Computed values

Within PBEsol+D3(BJ), a lead dopant on a gallium site (site 2 of 4) in In<sub>2</sub>Ga<sub>4</sub>P<sub>5</sub>As (space group P3m1) (25% Pb doping) (remark: doubtful) is found to have a total spin moment m<sub>s</sub> of the cell of 0.363 μ_B and a largest local magnetic moment (spin contribution) of 0.054 μ_B.

Within r2SCAN meta-GGA, Sn substituting for As in CoAsO4 (space group Imma) (1 in 4) is found to have a total spin moment m<sub>s</sub> of the cell of 1 μ_B and a largest local magnetic moment (spin contribution) of 0.173 μ_B.

Within DFT-LDA, an antimony dopant on a selenium site in Ag<sub>3</sub>NO<sub>3</sub>Se (space group R3c) (1 of 4 replaced) (remark: doubtful) is found to have a total spin moment m<sub>s</sub> of the cell of 0.000 μ_B and a largest local magnetic moment (spin contribution) of 0.000 μ_B.

A vanadium dopant on a silicon site in pyrite-type SiN<sub>2</sub> (1 of 16 replaced) was studied in DD-PBE0, where its total spin moment m<sub>s</sub> of the cell equals 1 μ_B and its largest local magnetic moment (spin contribution) equals 1.007 μ_B.

Within WC, a selenium dopant on an oxygen site (next to 1 Ni and 2 W) in monoclinic nickel tungstate (1 of 16 replaced) (remark: not the ground state) is found to have a total spin moment m<sub>s</sub> of the cell of 8 μ_B and a largest local magnetic moment (spin contribution) of 1.562 μ_B.

A neutral Zn vacancy in CdZnIn4O8 (space group R3m) (56-atom cell) was studied in DFT (PBEsol), where its total spin moment m<sub>s</sub> of the cell equals 2 μ_B and its largest local magnetic moment (spin contribution) equals 0.132 μ_B.

A ruthenium dopant on a tin site in stannite Cu<sub>2</sub>HgSnSe<sub>4</sub> (1 of 5 replaced) was studied in MN15, where its total spin moment m<sub>s</sub> of the cell equals 2 μ_B and its largest local magnetic moment (spin contribution) equals 0.997 μ_B.

Within DFT (PBEsol), a neutral Vac(N) center (4-fold site) in BaTiN2 (space group P4/nmm) (32-atom supercell) (remark: doubtful) is found to have a total spin moment m<sub>s</sub> of the cell of 0.093 μ_B and a largest local magnetic moment (spin contribution) of 0.008 μ_B.

Fe substituting for Ni (next to 6 Al, 2 Cu and 6 Ni) in Ni6CuAl5 (space group Immm) (16.7% Fe) was studied in TM (remark: doubtful), where its total spin moment m<sub>s</sub> of the cell equals 1.245 μ_B and its largest local magnetic moment (spin contribution) equals 1.196 μ_B.

An arsenic dopant on a selenium site (site 4 of 6) in Cd<sub>5</sub>HgSe<sub>6</sub> (space group Cm) (1 of 18 replaced) was studied in DFT (PBEsol) (remark: doubtful), where its total spin moment m<sub>s</sub> of the cell equals 0.427 μ_B and its largest local magnetic moment (spin contribution) equals 0.093 μ_B.

Within r2SCAN meta-GGA, a sulfur dopant on an arsenic site in K<sub>3</sub>BAs<sub>2</sub> (space group C2/c) (1 of 8 replaced) is found to have a total spin moment m<sub>s</sub> of the cell of 1 μ_B and a largest local magnetic moment (spin contribution) of 0.221 μ_B.

A selenium dopant on an astatine site in K<sub>2</sub>LaO<sub>6</sub>At (space group Fm-3m) (1 of 4 replaced) was studied in TASK, where its total spin moment m<sub>s</sub> of the cell equals 1 μ_B and its largest local magnetic moment (spin contribution) equals 0.151 μ_B.

Within LAK, Ta substituting for Ti in SnB2TiO6 (space group R-3) (1 in 4) is found to have a total spin moment m<sub>s</sub> of the cell of 1 μ_B and a largest local magnetic moment (spin contribution) of 0.584 μ_B.

Within r2SCAN-L, a nickel dopant on a silver site in AgInPtO<sub>4</sub> (space group Imma) (1 of 4 replaced) (remark: doubtful: the moment doesn't fit the electron count, so bands are partly filled on this k-mesh) is found to have a total spin moment m<sub>s</sub> of the cell of 1.497 μ_B and a largest local magnetic moment (spin contribution) of 1.408 μ_B.

A neutral Ba vacancy (site 1 of 2) in Ba3SiO (space group Imma) (30-atom cell) was studied in r2SCAN+rVV10 (remark: doubtful: the moment doesn't fit the electron count, so bands are partly filled on this k-mesh), where its total spin moment m<sub>s</sub> of the cell equals 0.963 μ_B and its largest local magnetic moment (spin contribution) equals 0.302 μ_B.

A hydrogen dopant on an oxygen site (1-fold site) in Sn<sub>3</sub>PO<sub>4</sub>F<sub>3</sub> (space group P1) (1 of 12 replaced) was studied in DFT-LDA, where its total spin moment m<sub>s</sub> of the cell equals 1 μ_B and its largest local magnetic moment (spin contribution) equals 0.296 μ_B.